{"formula": "NbMoAs2", "sg": "P-3m1, trigonal", "case": "neutral point defect V_As (site 2 of 2), 32 atoms per supercell, pure elements as reference", "xc": "PET-MAD-S 1.6 (machine-learned potential)", "ΔE_f [eV]": 3.4}
{"formula": "Zr2O2STe", "sg": "P2_1, monoclinic", "xc": "DFT (LDA)", "separation of the closest pair of atoms [angstrom]": 2.080}
{"formula": "Hg3Zn3TeS2Se3", "sg": "P31m", "xc": "r²SCAN+rVV10", "VRH shear modulus G [GPa]": 19.11, "Hill-averaged Young's modulus [GPa]": 51.75, "maximum phonon frequency at Γ (simulation cell) [1/cm]": 299.3, "Poisson's ratio (Voigt–Reuss–Hill average)": 0.354, "longitudinal acoustic velocity (polycrystalline average) [km/s]": 3.551, "aggregate shear-wave velocity V_S [km/s]": 1.687}
{"formula": "BaPbS2O6", "sg": "P2_1/m, monoclinic", "xc": "optB88-vdW", "m_e* [m_0]": 1.31}
{"formula": "ordered Sc0.6Ga0.4N", "sg": "C2/m, monoclinic", "case": "(001) face, 14.8 Å thick film", "xc": "DFT-PBEsol", "electron affinity [eV]": 4.2}
{"formula": "fcc Cu", "xc": "EAM (force field)", "longitudinal acoustic velocity (polycrystalline average) [km/s]": 4.735, "aggregate shear-wave velocity V_S [km/s]": 2.273, "elastic Debye temperature θ_D [K]": 334.1, "experiment": "longitudinal speed of sound = 4.62 km/s (ultrasonic), transverse speed of sound = 2.27 km/s (approximate), Debye temperature = 343 K (low-temperature value)"}
{"formula": "MnPtSeS3", "case": "nanosheet", "xc": "DFT-PBE", "formation enthalpy [eV/atom]": -0.4}
{"formula": "HfZr2N3", "sg": "P-3m1, trigonal", "case": "(10-10) face, 5.6 Å thick film", "xc": "DFT-PBE", "surface energy [J m⁻²]": 2.5}